Computed values

- first TS of W-O cleavage (WO₃ cluster model WO₂(OH)-OWO₂OH, etching species F⁻, aqueous), 3 further explicit waters, etchant at 1 mol/L, a path on which the metal first binds the new group; at this point: W-F forms: ωB97M-V/SMD//B3LYP-D4 Wiberg bond order (WBO) of the tungsten–oxygen bond to the leaving group 0.96, IAO charge on the central W atom 2.11 e, charge of the departing O atom in the intrinsic atomic orbital basis -0.82 e, Wiberg bond index of the forming W–F bond 0.05
- third intermediate along the aqueous H₃PO₄ etching pathway of WO₃, modeled as W-O bond cleavage in the WO₂(OH)-OWO₂OH cluster, 4 further explicit waters, etchant at 1 mol/L, a path on which the metal first binds the new group; at this point: with the bond whole and a new group other than water on the metal: ωB97M-V/SMD//B3LYP-D4 Wiberg bond order (WBO) of the tungsten–oxygen bond to the leaving group 0.27, IAO charge on the central W atom 2.07 e, charge of the departing O atom in the intrinsic atomic orbital basis -0.83 e